DFT results

With MACE-MPA-0 (machine-learned potential), we obtain for C1 N2 Ta2 Zr1 (space group Pm) a lowest q = 0 optical phonon frequency ν_opt (minus sign if imaginary) of 88.80 cm^-1. With PBE, we obtain for C1 Ge3 (space group Pmn2_1) (remark: without LO-TO splitting) a highest optical phonon frequency at Γ of 606 cm^-1.